Computed values

| Compound | System | Method | Remark | Result |
|---|---|---|---|---|
| amorphous SiO2 with a surface OH density of 4.1 nm⁻² | N atom (in C16H41HfN4; bonded to H, 2 C and Hf; donating an H bond to O) of reacted Hf(NEt2)4 (turned into C16H41HfN4 (with H from the slab, on O)), coverage 0.34 per nm² | r2SCAN ΔSCF on r2SCAN+rVV10 geometries | its lab check passed, but had no case like this; one small patch, and a learned potential made the glass; the surface is metastable, as it has a lower form; other products may be lower | N 1s BE (vs. E_vac of the adsorbate-free surface, one-point calibration to experiment) 405.17 eV |
| β-Si3N4(0001) with 6.0 NH2 and 6.0 NH per nm² | surface N atom (bonded to H and Si, and to Si of the adsorbate; accepting an H bond from N, donating an H bond to N; 0.1 Å above the adsorbate-free surface's top heavy atom) beside the adsorbed product of the step N-H* + SiMe2(NMe2)2 → N-SiMe(NMe2)2* + CH4, coverage 0.67 per nm² | PBEsol ΔSCF on r2SCAN+rVV10 geometries | its lab check passed, but had no case like this; the product may have lower forms | N 1s BE (vs. E_vac of the adsorbate-free surface, one-point calibration to experiment) 401.32 eV; N 1s relative binding energy (substrate line set to zero) 0.76 eV |